Simulation summary

1. gas-phase dissociative ionization e⁻ + MoCl4(PMe3) → MoCl3(PMe3) + Cl⁺ + 2 e⁻: B2GP-PLYP-D3(BJ)//ωB97X-D3(BJ) (remark: not checked against measurements; a ground state's spin is unsure) thermochemical threshold energy at 0 K 16.36 eV
2. Si(NH2)-NH + H3PO4 reaction (aq, Si–N cleavage, corner site of the Si4(NH)6 cage model of silicon nitride, other corners bearing H), associative alternative to the lowest reaction path identified, at 1 M etchant with 3 more explicit waters: LC-ωPBE-D3(BJ)/SMD//B3LYP-D4 (remark: this method missed its lab check; ωB97M-V's Si-N barriers are far below those from measured etch rates) Gibbs energy barrier at 25 °C (largest rise from the reactants or any minimum reached first) 24.1 kJ/mol